DFT results

formula  space group  functional  elastic Debye temperature [K]
tetragonal Ta2V  I4/mmm  DFT (r2SCAN)  260.3